r²SCAN ΔSCF on r²SCAN+rVV10 geometries predicts that an O atom (bonded to C, and to Hf of the surface) of intact adsorbed HCOOH on amorphous HfO2 with 6.7 OH per nm² (coverage 0.84 per nm²) (remark: not checked against measurements; one small patch, and a learned potential made the glass; at best metastable, as a reacted form is lower; less sure, as electrons probably drifted into a level that the hole pulls down) has an EB(O 1s) − EB(O 1s, O bonded to C in HCOOH gas) of -1.28 eV and a final-state component ΔE_final of the O 1s shift from O bonded to C in HCOOH gas of -1.77 eV.

LAK ΔSCF on r²SCAN geometries predicts that an O atom (neighbours Ga at 1.94 Å (which has 5 O), Zn at 2.04 Å (4 O), Zn at 2.13 Å (4 O), In at 2.16 Å (4 O); 2.65 Å from the defect) at an O vacancy (charge 0; the missing O was bonded to 3 In and 1 Zn; nearest metals In at 1.8 Å, In at 2.0 Å, Zn at 2.1 Å, In at 2.6 Å and Ga at 3.3 Å) in amorphous In-Ga-Zn oxide (In:Ga:Zn = 2:1:1) (remark: not checked against measurements; a learned potential made the glass) has an O 1s chemical shift in binding energy, referenced to the average of all O sites in the defect-free film of 0.22 eV.

r²SCAN ΔSCF gives an O atom (neighbours Ga at 1.88 Å (which has 5 O), Ga at 2.01 Å (5 O), Ga at 2.03 Å (5 O), Zn at 2.18 Å (5 O)) in amorphous indium gallium zinc oxide with an atomic ratio of In:Ga:Zn = 1:3:2 (pristine, quenched model 7) (remark: not checked against measurements; a learned potential made the glass) an O 1s chemical shift in binding energy, referenced to the average of all O sites in the defect-free film of -0.12 eV.

r²SCAN ΔSCF predicts that an O atom (of a hydroxyl; neighbours Ga at 1.96 Å (which has 5 O), In at 2.09 Å (6 O); H at 1.008 Å; 1.01 Å from the defect) at interstitial H (charge +1; as a hydroxyl; nearest metals Ga at 2.5 Å, Ga at 2.7 Å, In at 2.7 Å, In at 2.7 Å and Ga at 2.8 Å) in amorphous ternary oxide containing indium and gallium in a mole ratio of 1 to 1 (remark: a learned potential made the glass; without the cell's charged background, about 0.2 eV higher per unit of positive charge) has an O 1s chemical shift in binding energy, referenced to the average of all O sites in the defect-free film of 1.12 eV.

r²SCAN ΔSCF on HSE06 geometries gives an O atom (bonded to 2 Si at 1.65 to 1.66 Å with an angle of 141°; 2.1 Å from the defect's centre; 0.1 Å into the Si from the Si/SiO2 interface at the channel's upper face) at a Si dangling bond (backed by two Si and one O) with added F (charge 0; 0.2 Å into the Si from the Si/SiO2 interface at the channel's upper face) in a stack of HfO₂ on Si(001) with an interfacial SiO₂ layer (remark: atoms' shifts narrowly missed their lab check; one small model of the interface; includes this model's interface dipole) an O 1s core-electron binding energy (CEBE) minus its mean inside the amorphous SiO₂ on the channel's top face without the defect of -0.82 eV.

r²SCAN ΔSCF on r²SCAN+rVV10 geometries gives an O atom (bonded to C and Ti) of intact adsorbed Ti(OMe)4 on clean RuAl(110) slab (at a coverage of 1.00/nm²) (remark: not checked against measurements) a core-level O 1s binding-energy shift (relative to O bonded to C and Ti in gaseous Ti(OMe)4, after adding the adsorbate-free surface's work function) of -1.22 eV, an initial-state part of the O 1s shift (relative to O bonded to C and Ti in gaseous Ti(OMe)4, after adding the adsorbate-free surface's work function) of 0.86 eV and a final-state (screening) part of the O 1s shift (relative to O bonded to C and Ti in gaseous Ti(OMe)4, after adding the adsorbate-free surface's work function) of -2.08 eV.

r²SCAN ΔSCF on r²SCAN+rVV10 geometries predicts that an O atom (in C2H2F3O2; bonded to C, and to Si of the surface) of reacted CF3COOH (turned into C2H2F3O2 (with H from the slab, on Si)) on hydrogen-passivated Si₀.₅Ge₀.₅(100)-2×1 surface (one H on each dimer atom) (at a coverage of 0.82/nm²) (remark: not checked against measurements; one random arrangement of the alloy; other products may be lower) has an EB(O 1s) − EB(O 1s, O bonded to C in CF₃COOH gas) of -2.59 eV, an initial-state component of the O 1s binding energy shift with respect to O bound to C in gaseous CF₃COOH of -0.09 eV and a final-state component ΔE_final of the O 1s shift from O bonded to C in CF₃COOH gas of -2.50 eV.

r²SCAN ΔSCF on HSE06 geometries predicts that an O atom (bonded to 2 Si at 1.62 to 1.63 Å with an angle of 139°; 3.2 Å from the defect's centre; 3.5 Å into the amorphous SiO2 from the interface) at interstitial C (charge -1; spin moment 1 μB; 4.5 Å into the amorphous SiO2 from the interface) in a stack of SiO2 on 4H-SiC(11-20) (remark: atoms' shifts narrowly missed their lab check; one small model of the interface; the mean of any spin-split line) has an O 1s CLS vs. mean BE inside defect-free a-SiO₂ of -0.24 eV.

HSE06 ΔSCF on r²SCAN geometries predicts that an O atom (of a hydroxyl; neighbours Zn at 2.01 Å (which has 4 O), Zn at 2.09 Å (4 O), Zn at 2.18 Å (4 O); H at 0.969 Å; 0.97 Å from the defect) at interstitial H (charge +1; as a hydroxyl; nearest metals Zn at 2.6 Å, Zn at 2.7 Å, Zn at 2.8 Å, Zn at 3.0 Å and Zn at 3.0 Å) in amorphous ternary oxide containing gallium and zinc in a mole ratio of 1 to 5 (remark: a learned potential made the glass; includes a lasting rearrangement of the glass; without the cell's charged background, about 0.2 eV higher per unit of positive charge) has an O 1s chemical shift in binding energy, referenced to the average of all O sites in the defect-free film of 1.65 eV.

r²SCAN ΔSCF on HSE06 geometries gives an O atom (bonded to 3 Al at 1.77 to 2.01 Å; 4.1 Å from the defect's centre; 4.1 Å into the amorphous Al2O3 from the interface) at an O vacancy (charge +2; 5.2 Å into the amorphous Al2O3 from the interface) in a stack of non-crystalline Al₂O₃ layer over a non-crystalline InGa₃Zn₂O₈ underlayer (remark: atoms' shifts narrowly missed their lab check; one small model of the interface; includes this model's interface dipole) an O 1s CLS vs. mean BE inside defect-free a-InGa₃Zn₂O₈ of 0.69 eV.

PBEsol ΔSCF on r²SCAN+rVV10 geometries predicts that an O atom (bonded to H and C, and to Ti of the surface; donating an H bond to N) of intact adsorbed iPrOH on clean TiN(100) slab (at a coverage of 0.86/nm²) (remark: not checked against measurements; the hole is probably overscreened in this small cell) has a core-level O 1s binding-energy shift (relative to O bonded to H and C in gaseous iPrOH, after adding the adsorbate-free surface's work function) of -1.59 eV.

r²SCAN ΔSCF predicts that Se(O) in monoclinic Ga₂O₃ (charge 0, on the O site with 3 Ga at 1.84 to 1.94 Å, atom: O with 3 Ga at 1.82 to 1.91 Å, 3.2 Å from the defect) (remark: such values missed their lab check) has an O 1s binding energy shift with respect to the corresponding site in the pristine bulk of 0.08 eV, an O 1s XPS chemical shift vs. the mean of all oxygen sites in the defect-free crystal of 0.20 eV, an initial-state term of ΔEB(O 1s) (defective minus perfect crystal, same site) of 0.15 eV and a core-hole screening component of the oxygen 1s XPS chemical shift vs. the same crystallographic site in the defect-free crystal of -0.07 eV.

HSE06 ΔSCF predicts that an O atom (bonded to 1 Si at 1.59 Å and 1 In at 2.00 Å with an angle of 144°; 2.6 Å from the defect's centre; 1.1 Å into the amorphous SiO2 from the interface) at an O vacancy (charge +2; 1.3 Å into the amorphous InGaZnO4 from the interface) in a stack of non-crystalline SiO₂ layer over a non-crystalline InGaZnO₄ underlayer (remark: atoms' shifts narrowly missed their lab check; one small model of the interface; includes a wider rearrangement of the stack; atoms move off their sites; includes this model's interface dipole; not converged with the cell's size) has an O 1s CLS vs. mean BE inside defect-free a-InGaZnO₄ of 0.66 eV.

RPBE ΔSCF on r²SCAN+rVV10 geometries gives an O atom (in CO; bonded to C; one of 2 alike) of reacted CoCp(CO)2 (split into C5H5Co (on Ir) and 2 × CO (on Ir)) on clean Ir(111) (at a coverage of 0.98/nm²) (remark: not checked against measurements; other products may be lower) a core-level O 1s binding-energy shift (relative to O bonded to C in gaseous CoCp(CO)2, after adding the adsorbate-free surface's work function) of -1.34 eV.

HSE06 ΔSCF on r²SCAN geometries gives an O atom (of a hydroxyl; neighbours Ga at 2.05 Å (which has 6 O), In at 2.26 Å (5 O), In at 2.54 Å (5 O); H at 0.984 Å; 0.98 Å from the defect) at interstitial H (charge +1; as a hydroxyl; nearest metals Ga at 2.4 Å, In at 2.6 Å, Zn at 2.6 Å, Ga at 2.8 Å and In at 3.1 Å) in amorphous indium gallium zinc oxide with an atomic ratio of In:Ga:Zn = 3:2:1 (remark: a learned potential made the glass; without the cell's charged background, about 0.2 eV higher per unit of positive charge) an O 1s chemical shift in binding energy, referenced to the average of all O sites in the defect-free film of 1.22 eV.

r²SCAN ΔSCF on HSE06 geometries gives an O atom (bonded to 3 Al at 1.80 to 1.86 Å; 4.1 Å from the defect's centre; 2.8 Å into the amorphous Al2O3 from the interface) at interstitial H (charge -1; 0.1 Å into the amorphous HfO2 from the interface) in a stack of amorphous HfO2 on amorphous Al2O3 (remark: atoms' shifts narrowly missed their lab check; one small model of the interface; includes a wider rearrangement of the stack; the band offset between the layers probably has the wrong sign) an O 1s CLS vs. mean BE inside defect-free a-HfO₂ of 0.50 eV.

HSE06 ΔSCF on r²SCAN geometries predicts that an O atom (neighbours In at 2.09 Å (which has 6 O), In at 2.15 Å (6 O), In at 2.18 Å (6 O), In at 2.32 Å (6 O)) in amorphous-phase In₂O₃ (pristine, quenched model 2) (remark: not checked against measurements; a learned potential made the glass) has an O 1s chemical shift in binding energy, referenced to the average of all O sites in the defect-free film of 0.00 eV.

PBEsol ΔSCF on r²SCAN+rVV10 geometries predicts that an O atom (in Cl2HMoO; bonded to Mo) of reacted MoO2Cl2 (split into Cl2HMoO (with H from the slab, on Si) and O (on Si)) on H/Si(100)-(2×1) (1 ML, one H per dimer atom) (at a coverage of 0.85/nm²) (remark: not checked against measurements; other products may be lower; less sure, as electrons probably drifted into a level that the hole pulls down) has an EB(O 1s) − EB(O 1s, O bonded to Mo in MoO₂Cl₂ gas) of -2.53 eV.

PBEsol ΔSCF on HSE06 geometries gives an O atom (bonded to 3 Ge at 1.85 to 1.95 Å; 1.9 Å from the defect's centre; 1.0 Å into the Ge from the interface) at a Ge dangling bond (backed by two O and one Ge) (charge +1; 0.2 Å into the amorphous GeO2 from the interface) in a stack of model structure 2 for the GeO₂-on-Ge(001) system (remark: atoms' shifts narrowly missed their lab check; one small model of the interface) a ΔEB(O 1s) relative to the same atom in the defect-free system of 1.37 eV, an O 1s binding-energy shift excluding final-state screening, vs. the same atom with no defect of 1.54 eV and a contribution of final-state screening to the oxygen 1s XPS shift compared with the same atom without the defect of -0.17 eV.

RPBE ΔSCF on r²SCAN+rVV10 geometries gives an O atom (bonded to O, and to 2 Ru of the surface) of intact adsorbed O2 on (0001) surface of ruthenium with every fcc hollow occupied by one hydrogen atom (at a coverage of 0.99/nm²) (remark: not checked against measurements; at best metastable, as a reacted form is lower; a bond of the surface opens) an oxygen 1s core-electron binding energy shift (ΔCEBE) from O bonded to 2 H in gaseous H₂O, after addition of the work function of the surface without adsorbate of -3.66 eV.

r²SCAN ΔSCF predicts that Ge on Zr's site next to a vacancy of O in monoclinic ZrO2 (P21/c) (charge +2, on the O site with 3 Zr at 2.05 to 2.16 Å, atom: O with 1 Ge at 1.85 Å and 3 Zr at 2.19 to 2.71 Å, 1.8 Å from the defect) (remark: such values missed their lab check) has an O 1s binding energy shift with respect to the corresponding site in the pristine bulk of 1.01 eV, an O 1s XPS chemical shift vs. the mean of all oxygen sites in the defect-free crystal of 1.23 eV, an initial-state term of ΔEB(O 1s) (defective minus perfect crystal, same site) of 1.07 eV and a core-hole screening component of the oxygen 1s XPS chemical shift vs. the same crystallographic site in the defect-free crystal of -0.06 eV.

HSE06 ΔSCF on r²SCAN geometries predicts that Au(Al) in α-Al₂O₃ (R3̄c) (charge -2, atom: O with 3 Al at 1.78 to 1.87 Å, 2.7 Å from the defect) (remark: such values missed their lab check) has a binding-energy shift of the O 1s photoemission peak from its position in the defect-free material of -1.74 eV.

HSE06 ΔSCF on r²SCAN geometries gives an O atom (neighbours Ga at 1.80 Å (which has 4 O), Zn at 1.92 Å (4 O), Zn at 1.93 Å (5 O)) in amorphous Ga-Zn oxide (Ga:Zn = 2:1) (defect-free, quenched sample 2) (remark: not checked against measurements; a learned potential made the glass) an O 1s chemical shift in binding energy, referenced to the average of all O sites in the defect-free film of -0.65 eV.

PBEsol ΔSCF on HSE06 geometries predicts that an O atom (bonded to 1 Si at 1.59 Å and 1 Hf at 2.10 Å with an angle of 127°; 0.6 Å into the amorphous HfO2 from the interface) in a stack of amorphous HfO2 on amorphous SiO2 (remark: atoms' shifts narrowly missed their lab check; one small model of the interface) has a core-level shift (CLS) of O 1s from its mean binding energy at interior sites of the amorphous HfO₂ of 0.11 eV, a ΔEB(O 1s, initial state) relative to the amorphous HfO₂ interior mean of -0.51 eV and a final-state part of the O 1s CLS (vs. a-HfO₂ interior mean) of 0.62 eV.